crystal & case & theory & remark & molecular adsorption energy (negative if bound) [eV] \\
\hline
bare Ru(0001) & H2 adsorbed on a full inhibitor layer of butanoic acid (bound by nPrCOOH → C4H7O2* + ½ H2; 6.3 per nm²), 1.57 nm² cell & optB88-vdW//r2SCAN+rVV10 & r2SCAN+rVV10 missed its lab check on layers' densities and losses & -0.29 \\
Co (0001), bare & MoCl5 adsorbed on a full inhibitor layer of ethanol (bound by EtOH → C2H5O* + ½ H2; 5.4 per nm²), 1.47 nm² surface unit cell & rev-vdW-DF2//r2SCAN+rVV10 & not checked against measurements; it binds more strongly between the inhibitors; the adsorbed precursor is ionized, so this holds only at about one per cell & -1.49 \\